Calculated properties

formula  symmetry  case  experiment  functional  remark  result
NiVOF5  P32  -  -  PBE+U  -  net magnetic moment 0.08 μB per atom
trigonal In4Se3S  #156  -  -  MACE-MPA-0+D3(BJ) (machine-learned potential)  without LO-TO splitting  highest zone-center phonon frequency 265 cm⁻¹
orthorhombic Nb8C5N  #65  biaxial ε∥ = -0.5%, (010) plane  -  LDA  -  volume 12.0 Å³ per atom
monoclinic In2GeSiO7  #8  -  -  PBEsol0  -  calculated band gap 4.62 eV
rhombohedral InGa4AlP6  #146  biaxial ε∥ = -1%, (0001) plane  -  PBEsol  without LO-TO splitting  highest zone-center phonon frequency 447 cm⁻¹
NiFe3N  Pm-3m  -  saturation moment per atom 1.44 μB  optB88-vdW  -  net magnetic moment 1.55 μB per atom
Ca6AuSiN2  Fm-3m  -  -  PBEsol  -  volume 21.6 Å³ per atom
trigonal TiSiO4  #164  -  -  PW91  -  calculated smallest direct gap 3.339 eV
monoclinic IrCoSi2  #4  -  -  MACE-MPA-0+D3(BJ) (machine-learned potential)  -  volume 11.8 Å³ per atom
hexagonal Au2SnBi  #187  -  -  PBEsol  -  formation energy -0.12 eV per atom
α-quartz SiO2  P3221  -  band gap 8.9 eV (α-quartz)  GW (G₀W₀@PBEsol)  -  calculated band gap 8.83 eV
AuCu3-type ScIn3  #221  biaxial ε∥ = -1.5%, (111) plane  -  PBEsol  -  density of states within about 0.2 eV of the Fermi level 0.501 states/eV per atom; energy relative to the unstrained cell 4.097 meV/atom; mean in-plane stress, positive in tension -1.911 GPa
tetragonal BaO2  I4/mmm  -  -  HSE06  -  calculated smallest direct gap 3.854 eV
trigonal C7Si  #156  -  -  LDA  -  calculated band gap 1.25 eV
trigonal HgZn3S4  #156  (0001) plane strained biaxially by +1.5%, remaining dimensions unchanged  -  PBE  -  hole mass (harmonic mean over directions) 0.391 m_e; energy relative to the unstrained cell 3.916 meV/atom; mean in-plane stress, positive in tension 2.012 GPa
trigonal SnBiBr  #156  -  -  LDA  -  mean Fermi velocity 3.580 10⁵ m/s